We ran r2SCAN+U+rVV10 on Mg<sub>2</sub>VBr<sub>6</sub> in #12 and found that its mean atomic volume is 26.3 Å³/atom.

We ran r²SCAN on K2Ca2IrO6 in C2/m and found that its mean atomic volume is 15.9 Å³/atom.

We ran r²SCAN on Hf<sub>3</sub>Pd<sub>2</sub>In<sub>3</sub> in #189 and found that its mean atomic volume is 20.0 Å³/atom.

When La2GdV2N6 in I4/mmm is calculated with r²SCAN, the mean atomic volume is 13.3 Å³/atom.

We ran r²SCAN on MgCuSi in Imm2 and found that its mean atomic volume is 15.1 Å³/atom.

When Fe5Se4 in I4/m is calculated with r²SCAN, the mean atomic volume is 17.0 Å³/atom.

We ran r2SCAN+rVV10 on Ca<sub>3</sub>BiBr<sub>3</sub> in #221 and found that its mean atomic volume is 32.6 Å³/atom.

When NaSbH2Cl8 in C2/m is calculated with r2SCAN+rVV10, the mean atomic volume is 23.9 Å³/atom.

When Ba<sub>6</sub>NiPt<sub>2</sub> in #12 is calculated with r2SCAN+rVV10, the mean atomic volume is 43.5 Å³/atom.

When RbCuF<sub>5</sub> in #123 is calculated with r²SCAN, the mean atomic volume is 16.4 Å³/atom.

We ran r²SCAN on Ba2PdPt4Sb3 in P-4m2 and found that its mean atomic volume is 23.4 Å³/atom.

We ran r²SCAN on ScZr<sub>2</sub>Ni<sub>2</sub> in #12 and found that its mean atomic volume is 18.0 Å³/atom.